Relaxed structures from a DFT study of Zn on Ga's site at the Ga core of the 30° Shockley partial in GaSb (F-43m)

They can include metastable forms and reference structures, such as a clean host or a free molecule. Learned potentials proposed many of the starting structures, and made any amorphous part.

The defect in the dipole's cell (Ga287Sb288Zn, charge -1), relaxed in r2SCAN:
576
Lattice="23.1983 -21.2788 1.0439 21.9976 21.2788 -0.9209 0 0 17.3492" pbc="T T T"
Sb 13.517 10.186 -0.389
Ga 31.078 11.062 -0.312
Sb 18.607 6.64 -0.197
Sb 26.134 6.622 -0.163
Ga 21.119 7.514 -0.162
Ga 28.63 7.5 -0.221
Sb 21.088 10.168 -0.176
Sb 28.595 10.152 -0.226
Ga 23.595 11.047 -0.17
Ga 16.044 11.063 -0.249
Sb 16.069 13.725 -0.223
Ga 26.093 14.588 -0.164
Sb 23.712 3.084 -0.077
Ga 18.674 3.987 -0.125
Ga 26.207 3.969 -0.104
Sb 23.593 13.703 -0.133
Ga 18.592 14.604 -0.144
Sb 26.119 17.244 -0.085
Sb 18.653 17.259 -0.062
Ga 21.175 18.156 -0.027
Sb 14.019 -0.479 0.149
Ga 23.831 0.431 0.052
Ga 16.462 0.453 0.058
Ga 14.037 -3.143 0.305
Ga 29.067 -3.096 0.263
Sb 31.691 -7.501 0.432
Sb 34.232 -3.874 0.43
Ga 11.61 -6.827 0.502
Ga 34.209 -6.556 0.531
Sb 11.628 -4.213 0.509
Sb 9.08 -7.584 0.641
Ga 6.606 -3.131 0.773
Ga 36.772 -2.995 0.934
Sb 6.65 -0.452 0.934
Ga 4.212 0.479 1.046
Sb 44.6 -0.458 1.184
Ga 42.116 0.427 1.205
Sb 4.563 3.122 1.305
Sb 36.909 -0.36 1.371
Ga 7.118 3.99 1.375
Sb 7.178 6.652 1.478
Ga 37.334 4.062 1.598
Sb 37.352 6.699 1.666
Ga 9.714 7.504 1.691
Sb 12.36 3.048 1.831
Sb 34.849 3.206 1.833
Ga 32.369 7.557 1.797
Sb 32.344 10.198 1.827
Ga 12.256 11.105 1.752
Ga 14.867 3.98 1.949
Sb 14.812 6.64 1.862
Sb 29.893 6.63 1.938
Sb 17.312 10.179 1.934
Sb 10.368 -0.673 2.004
Ga 29.957 3.973 2.006
Sb 22.377 6.625 2.016
Ga 17.331 7.521 1.957
Ga 24.88 7.503 2.007
Sb 24.845 10.157 1.994
Ga 27.344 11.035 1.951
Ga 19.829 11.056 1.99
Sb 19.84 13.713 2.027
Sb 27.333 13.687 1.984
Ga 22.351 14.597 2.047
Sb 32.518 -0.433 2.141
Sb 19.944 3.093 2.067
Sb 27.469 3.087 2.067
Ga 22.447 3.972 2.079
Sb 22.4 17.254 2.133
Ga 24.906 18.151 2.112
Sb 25.134 -0.454 2.211
Ga 20.098 0.444 2.243
Ga 27.627 0.433 2.169
Ga 22.753 -17.272 2.347
Sb 17.61 -0.448 2.289
Ga 12.736 0.44 2.262
Sb 20.256 -18.178 2.371
Sb 22.829 -14.615 2.428
Ga 25.338 -13.727 2.441
Ga 22.829 -6.64 2.44
Sb 22.77 -3.985 2.37
Ga 17.753 -3.101 2.396
Ga 25.273 -3.106 2.374
Ga 17.846 -13.708 2.494
Sb 17.852 -11.058 2.523
Sb 25.366 -11.068 2.472
Ga 20.349 -10.176 2.473
Ga 27.88 -10.187 2.519
Sb 20.328 -7.522 2.456
Sb 27.875 -7.527 2.492
Ga 15.314 -6.661 2.537
Sb 15.272 -4.006 2.482
Sb 30.353 -3.979 2.476
Ga 32.864 -3.051 2.523
Ga 30.391 -6.638 2.574
Ga 10.336 -3.262 2.615
Sb 32.941 -11.094 2.684
Ga 12.851 -10.222 2.662
Sb 12.835 -7.579 2.695
Sb 35.479 -7.495 2.736
Ga 34.823 0.68 2.668
Ga 7.826 -6.715 2.827
Sb 7.841 -4.071 2.886
Ga 38.014 -6.644 2.981
Ga 8.111 0.454 2.993
Sb 38.066 -3.987 3.061
Ga 40.612 -3.116 3.161
Sb 3.052 -0.46 3.221
Ga 0.578 0.452 3.284
Sb 40.876 -0.461 3.377
Ga 38.39 0.376 3.472
Sb 8.431 3.07 3.529
Sb 38.531 3.077 3.723
Ga 36.113 7.564 3.849
Ga 10.997 3.888 3.922
Sb 10.995 6.578 3.893
Sb 13.518 10.184 3.95
Ga 33.638 4.165 3.982
Sb 33.593 6.774 3.982
Ga 13.515 7.506 4.004
Ga 31.097 11.051 4.02
Sb 18.601 6.632 4.142
Ga 28.641 7.513 4.111
Sb 28.601 10.165 4.109
Ga 16.042 11.065 4.091
Sb 16.06 13.729 4.121
Sb 16.152 3.093 4.161
Sb 31.216 3.09 4.161
Ga 18.668 3.976 4.216
Ga 26.209 3.968 4.231
Sb 26.145 6.623 4.171
Ga 21.113 7.51 4.177
Sb 21.089 10.166 4.16
Ga 23.597 11.049 4.167
Sb 23.605 13.706 4.202
Ga 18.584 14.602 4.199
Ga 26.109 14.593 4.172
Sb 26.157 17.253 4.248
Ga 31.276 0.407 4.318
Sb 23.716 3.087 4.257
Sb 18.636 17.26 4.292
Ga 21.156 18.153 4.316
Sb 28.805 -0.456 4.396
Sb 21.394 -0.449 4.397
Ga 16.294 0.448 4.428
Ga 23.881 0.436 4.373
Sb 23.995 -18.162 4.509
Ga 26.515 -17.263 4.526
Ga 21.509 -3.101 4.529
Sb 13.793 -0.474 4.544
Ga 19.015 -17.286 4.561
Sb 19.08 -14.624 4.642
Sb 26.592 -14.605 4.613
Ga 21.576 -13.73 4.605
Sb 21.596 -11.07 4.639
Ga 24.101 -10.185 4.637
Sb 24.086 -7.528 4.618
Ga 26.596 -6.651 4.645
Ga 19.075 -6.643 4.627
Sb 19.018 -3.99 4.562
Sb 26.542 -3.996 4.567
Ga 14.009 -3.124 4.646
Ga 29.05 -3.101 4.607
Ga 29.115 -13.724 4.68
Sb 29.155 -11.059 4.702
Ga 16.605 -10.181 4.702
Sb 16.582 -7.531 4.692
Sb 14.118 -11.082 4.8
Ga 31.681 -10.175 4.825
Sb 31.698 -7.499 4.768
Ga 11.547 -6.651 4.849
Sb 34.248 -3.874 4.763
Ga 34.22 -6.558 4.865
Sb 11.523 -3.98 4.862
Sb 9.073 -7.578 4.978
Ga 6.668 -3.144 5.104
Ga 36.823 -3.073 5.237
Sb 6.918 -0.477 5.211
Ga 34.894 0.7 5.174
Ga 4.417 0.452 5.337
Sb 44.503 -0.457 5.549
Ga 42.018 0.442 5.617
Sb 4.593 3.11 5.631
Sb 37.184 -0.458 5.687
Ga 7.134 3.982 5.693
Sb 7.189 6.646 5.803
Ga 37.351 4.053 5.912
Sb 37.363 6.693 5.993
Ga 9.721 7.503 6.022
Sb 34.877 3.199 6.079
Ga 12.256 11.105 6.089
Sb 12.321 3.029 6.188
Sb 14.8 6.622 6.205
Ga 32.358 7.573 6.183
Sb 32.341 10.21 6.187
Ga 14.847 3.956 6.294
Ga 29.944 3.981 6.307
Sb 29.884 6.637 6.277
Ga 17.323 7.509 6.294
Ga 24.883 7.501 6.339
Sb 17.31 10.169 6.268
Sb 24.844 10.154 6.331
Ga 19.828 11.049 6.325
Ga 27.343 11.03 6.29
Sb 27.327 13.68 6.329
Sb 32.746 -0.378 6.42
Sb 19.95 3.094 6.403
Sb 27.459 3.087 6.408
Ga 22.452 3.971 6.415
Sb 22.38 6.624 6.351
Sb 19.845 13.707 6.359
Ga 22.356 14.595 6.378
Ga 24.916 18.156 6.435
Ga 20.125 0.444 6.539
Sb 22.41 17.253 6.459
Sb 17.645 -0.452 6.559
Sb 25.094 -0.458 6.579
Ga 27.572 0.433 6.553
Sb 20.241 -18.17 6.722
Ga 22.748 -17.271 6.69
Sb 22.765 -3.989 6.713
Ga 17.756 -3.105 6.72
Ga 25.266 -3.109 6.715
Sb 22.822 -14.613 6.769
Ga 17.855 -13.712 6.825
Ga 25.331 -13.719 6.78
Sb 25.366 -11.061 6.81
Ga 20.35 -10.178 6.813
Sb 20.324 -7.524 6.8
Sb 27.885 -7.517 6.829
Ga 22.825 -6.643 6.782
Sb 15.276 -4.01 6.802
Sb 30.376 -3.957 6.807
Ga 12.569 0.424 6.763
Sb 17.853 -11.06 6.861
Ga 27.883 -10.178 6.859
Ga 15.32 -6.664 6.863
Ga 30.405 -6.622 6.907
Ga 32.893 -3.015 6.85
Sb 32.943 -11.096 7.02
Ga 12.85 -10.222 6.966
Sb 12.838 -7.582 6.961
Sb 35.472 -7.496 7.079
Ga 10.306 -3.258 7.14
Ga 7.821 -6.727 7.171
Ga 38.004 -6.644 7.332
Sb 7.818 -4.087 7.26
Sb 38.043 -3.983 7.433
Ga 40.587 -3.112 7.516
Sb 3.103 -0.452 7.478
Ga 7.94 0.48 7.499
Ga 0.624 0.453 7.559
Sb 10.292 -0.665 7.752
Sb 40.764 -0.45 7.791
Ga 38.274 0.48 7.939
Sb 8.392 3.092 7.886
Sb 38.508 3.14 8.087
Sb 10.984 6.585 8.235
Ga 36.113 7.559 8.183
Ga 10.975 3.899 8.272
Ga 33.648 4.009 8.299
Sb 33.626 6.666 8.306
Ga 13.509 7.507 8.342
Sb 13.517 10.184 8.286
Sb 28.594 10.153 8.449
Ga 16.045 11.056 8.425
Ga 31.077 11.063 8.364
Sb 16.171 3.091 8.497
Sb 31.18 3.118 8.487
Ga 18.675 3.986 8.55
Sb 18.608 6.639 8.479
Sb 26.133 6.622 8.512
Ga 21.12 7.513 8.513
Ga 28.629 7.5 8.455
Sb 21.089 10.167 8.498
Ga 23.596 11.046 8.504
Sb 16.071 13.718 8.454
Sb 23.594 13.702 8.541
Ga 18.594 14.599 8.529
Ga 26.094 14.587 8.51
Ga 31.404 0.473 8.56
Sb 23.711 3.084 8.599
Ga 26.206 3.969 8.572
Sb 26.12 17.243 8.589
Sb 18.655 17.256 8.619
Ga 21.178 18.154 8.647
Sb 21.339 -0.45 8.749
Sb 28.91 -0.447 8.692
Ga 23.829 0.431 8.729
Ga 16.463 0.453 8.733
Sb 24.006 -18.163 8.838
Sb 14.02 -0.479 8.824
Ga 19.016 -17.276 8.917
Ga 26.525 -17.266 8.851
Sb 26.596 -14.608 8.941
Ga 21.576 -13.728 8.948
Sb 19.002 -3.988 8.902
Sb 26.553 -3.986 8.901
Ga 21.495 -3.102 8.868
Ga 29.064 -3.097 8.938
Sb 19.076 -14.616 8.986
Ga 29.122 -13.735 9.01
Sb 21.6 -11.069 8.977
Sb 29.155 -11.068 9.037
Ga 16.593 -10.189 9.04
Ga 24.104 -10.183 8.976
Sb 16.565 -7.535 9.032
Sb 24.094 -7.525 8.955
Ga 19.06 -6.643 8.966
Ga 26.604 -6.643 8.981
Ga 14.037 -3.142 8.98
Sb 14.096 -11.068 9.134
Sb 31.691 -7.501 9.107
Sb 34.228 -3.876 9.107
Ga 31.679 -10.179 9.161
Ga 11.609 -6.825 9.177
Ga 34.211 -6.56 9.208
Sb 11.628 -4.212 9.184
Sb 9.079 -7.583 9.317
Ga 6.607 -3.131 9.447
Ga 36.777 -3.034 9.601
Sb 6.651 -0.453 9.607
Ga 4.213 0.479 9.718
Sb 44.594 -0.459 9.854
Ga 42.113 0.439 9.923
Sb 4.564 3.121 9.98
Ga 7.118 3.99 10.049
Sb 36.933 -0.391 10.073
Sb 7.177 6.651 10.153
Ga 37.325 4.046 10.309
Sb 37.354 6.688 10.336
Ga 9.714 7.503 10.366
Ga 12.256 11.102 10.427
Sb 12.36 3.048 10.506
Sb 34.835 3.22 10.5
Sb 14.812 6.639 10.537
Ga 32.366 7.56 10.477
Sb 32.343 10.2 10.503
Ga 14.867 3.98 10.624
Sb 29.891 6.632 10.614
Ga 17.331 7.521 10.632
Sb 17.312 10.179 10.61
Ga 27.344 11.035 10.626
Sb 10.368 -0.672 10.679
Sb 19.944 3.093 10.743
Sb 27.468 3.087 10.743
Ga 29.956 3.975 10.684
Sb 22.377 6.625 10.691
Ga 24.88 7.503 10.682
Sb 24.844 10.157 10.67
Ga 19.829 11.055 10.664
Sb 19.84 13.712 10.702
Sb 27.332 13.687 10.66
Ga 22.351 14.597 10.72
Sb 32.521 -0.439 10.808
Ga 27.626 0.432 10.847
Ga 22.447 3.972 10.754
Sb 22.401 17.253 10.809
Ga 24.906 18.151 10.786
Sb 25.133 -0.454 10.888
Ga 12.736 0.44 10.937
Ga 20.098 0.444 10.918
Ga 22.759 -17.272 11.024
Sb 22.769 -3.987 11.045
Ga 25.272 -3.107 11.049
Sb 17.61 -0.448 10.964
Sb 20.258 -18.172 11.06
Sb 22.828 -14.615 11.105
Ga 25.337 -13.728 11.116
Sb 25.365 -11.069 11.147
Ga 20.348 -10.179 11.148
Sb 20.327 -7.525 11.131
Ga 22.828 -6.642 11.114
Sb 30.351 -3.979 11.149
Ga 17.753 -3.101 11.07
Ga 17.848 -13.715 11.173
Sb 17.852 -11.063 11.197
Ga 27.88 -10.187 11.193
Sb 27.875 -7.528 11.167
Ga 15.314 -6.661 11.211
Ga 30.391 -6.639 11.249
Sb 15.272 -4.006 11.157
Ga 32.863 -3.057 11.205
Ga 12.85 -10.221 11.336
Ga 10.336 -3.261 11.29
Ga 34.812 0.706 11.335
Sb 32.94 -11.096 11.359
Sb 12.834 -7.578 11.369
Sb 35.477 -7.499 11.413
Ga 7.826 -6.715 11.503
Sb 7.841 -4.071 11.562
Ga 38.012 -6.65 11.654
Sb 38.063 -3.995 11.743
Ga 8.111 0.454 11.667
Ga 40.611 -3.121 11.843
Sb 3.052 -0.459 11.891
Ga 0.578 0.452 11.958
Sb 40.883 -0.468 12.079
Ga 38.398 0.364 12.195
Sb 8.431 3.07 12.204
Sb 38.533 3.069 12.424
Ga 36.115 7.56 12.524
Ga 10.997 3.888 12.597
Sb 10.994 6.578 12.568
Sb 13.517 10.185 12.625
Ga 33.642 4.161 12.672
Sb 33.595 6.771 12.657
Ga 13.515 7.507 12.679
Ga 31.097 11.051 12.698
Sb 16.152 3.093 12.836
Sb 31.218 3.089 12.836
Sb 18.6 6.633 12.817
Sb 26.145 6.623 12.847
Ga 28.64 7.514 12.788
Sb 21.088 10.167 12.835
Sb 28.601 10.165 12.785
Ga 23.596 11.05 12.842
Ga 16.04 11.07 12.766
Sb 16.057 13.734 12.801
Ga 26.107 14.594 12.846
Sb 23.717 3.087 12.933
Ga 18.668 3.977 12.891
Ga 26.21 3.968 12.907
Ga 21.113 7.511 12.852
Sb 23.603 13.707 12.877
Ga 18.583 14.602 12.873
Sb 26.156 17.253 12.923
Ga 23.881 0.436 13.049
Ga 31.288 0.406 12.992
Sb 18.634 17.255 12.972
Ga 21.152 18.154 12.99
Sb 28.813 -0.455 13.069
Sb 21.395 -0.449 13.072
Ga 16.294 0.448 13.102
Sb 23.993 -18.162 13.187
Ga 26.513 -17.263 13.201
Sb 19.018 -3.991 13.236
Sb 26.543 -3.995 13.241
Ga 21.509 -3.102 13.204
Sb 13.792 -0.474 13.219
Ga 19.014 -17.288 13.255
Sb 19.079 -14.625 13.323
Sb 26.591 -14.606 13.288
Ga 21.576 -13.731 13.284
Sb 21.595 -11.071 13.314
Ga 24.1 -10.185 13.312
Sb 24.086 -7.528 13.293
Ga 26.596 -6.651 13.32
Ga 19.075 -6.644 13.301
Ga 14.009 -3.124 13.32
Ga 29.051 -3.101 13.283
Ga 29.114 -13.725 13.354
Sb 29.153 -11.061 13.377
Ga 16.605 -10.182 13.376
Sb 16.582 -7.532 13.365
Sb 31.695 -7.503 13.443
Sb 34.246 -3.883 13.437
Sb 14.119 -11.085 13.47
Ga 31.679 -10.178 13.5
Ga 11.547 -6.651 13.523
Ga 34.215 -6.563 13.542
Sb 11.522 -3.98 13.536
Sb 9.073 -7.578 13.654
Ga 6.667 -3.143 13.778
Ga 34.94 0.676 13.842
Ga 36.812 -3.053 13.903
Sb 6.917 -0.477 13.885
Ga 4.416 0.452 14.01
Sb 44.512 -0.458 14.221
Ga 42.028 0.429 14.331
Sb 4.592 3.11 14.306
Sb 37.21 -0.478 14.398
Ga 7.133 3.982 14.367
Sb 7.189 6.646 14.478
Ga 37.368 4.058 14.627
Sb 37.363 6.697 14.666
Ga 9.721 7.504 14.696
Sb 34.895 3.181 14.752
Ga 12.255 11.109 14.764
Sb 12.321 3.029 14.862
Sb 14.799 6.623 14.88
Ga 32.362 7.567 14.861
Sb 17.309 10.172 14.943
Sb 32.342 10.206 14.862
Ga 14.847 3.957 14.969
Ga 29.948 3.979 14.983
Sb 22.38 6.625 15.026
Sb 29.886 6.635 14.952
Ga 17.321 7.512 14.969
Ga 24.882 7.502 15.014
Sb 24.843 10.155 15.006
Ga 27.343 11.031 14.966
Ga 19.827 11.051 15.001
Sb 19.843 13.708 15.035
Sb 27.327 13.681 15.004
Sb 32.765 -0.377 15.087
Sb 19.95 3.094 15.078
Sb 27.462 3.087 15.083
Ga 22.451 3.972 15.09
Ga 22.353 14.597 15.053
Sb 22.408 17.254 15.134
Ga 24.914 18.157 15.11
Sb 17.644 -0.452 15.234
Ga 20.125 0.444 15.213
Ga 27.579 0.432 15.227
Sb 25.099 -0.457 15.253
Sb 20.238 -18.174 15.413
Ga 22.74 -17.27 15.368
Sb 22.823 -14.612 15.446
Sb 22.766 -3.988 15.388
Ga 17.756 -3.105 15.394
Ga 25.268 -3.108 15.39
Ga 12.568 0.424 15.438
Ga 17.853 -13.707 15.505
Ga 25.331 -13.719 15.455
Sb 17.854 -11.056 15.536
Sb 25.366 -11.06 15.485
Ga 20.35 -10.175 15.488
Ga 27.883 -10.178 15.533
Sb 20.325 -7.522 15.474
Sb 27.885 -7.517 15.503
Ga 15.32 -6.664 15.536
Ga 22.826 -6.642 15.456
Sb 15.276 -4.01 15.476
Sb 30.378 -3.956 15.481
Ga 32.896 -3.014 15.523
Ga 12.851 -10.224 15.638
Sb 12.838 -7.583 15.634
Ga 30.405 -6.621 15.582
Sb 32.943 -11.096 15.695
Sb 35.475 -7.493 15.754
Ga 7.82 -6.726 15.846
Ga 10.306 -3.258 15.815
Sb 7.817 -4.086 15.935
Ga 38.002 -6.62 16.009
Sb 38.042 -3.962 16.109
Ga 40.595 -3.08 16.189
Sb 3.107 -0.452 16.153
Ga 0.627 0.451 16.235
Ga 7.938 0.48 16.174
Sb 10.29 -0.665 16.427
Sb 40.726 -0.433 16.459
Zn 38.268 0.496 16.628
Sb 8.392 3.092 16.56
Sb 38.519 3.112 16.773
Ga 10.975 3.9 16.947
Sb 10.984 6.585 16.909
Ga 36.114 7.563 16.858
Ga 33.662 3.99 16.975
Sb 33.633 6.653 16.981
Ga 13.509 7.509 17.017
Ga 31.416 0.472 17.23
Sb 16.171 3.091 17.172
Sb 31.186 3.117 17.16
Sb 21.34 -0.45 17.422
Sb 28.918 -0.446 17.365
Sb 24.005 -18.164 17.513
Ga 26.523 -17.266 17.525
Ga 21.496 -3.101 17.542
Ga 18.989 -17.259 17.595
Sb 26.597 -14.608 17.616
Ga 21.578 -13.718 17.623
Sb 24.096 -7.521 17.63
Ga 19.06 -6.642 17.641
Sb 19.002 -3.987 17.576
Sb 26.555 -3.984 17.576
Sb 19.083 -14.604 17.662
Ga 29.122 -13.735 17.685
Sb 21.604 -11.062 17.652
Sb 29.155 -11.068 17.711
Ga 16.593 -10.186 17.714
Ga 24.107 -10.178 17.651
Sb 16.566 -7.533 17.706
Ga 26.606 -6.641 17.655
Sb 14.095 -11.065 17.809
Ga 31.678 -10.178 17.835
